| crystal | space group | functional | bulk modulus [GPa] |
|---|---|---|---|
| Pb2Zr3O8 | C2/m | MACE-MPA-0 (machine-learned potential) | 77 |
| Y3In3ZrTe8 | R-3m, no. 166 | PET-MAD-S 1.6 (machine-learned potential) | 29 |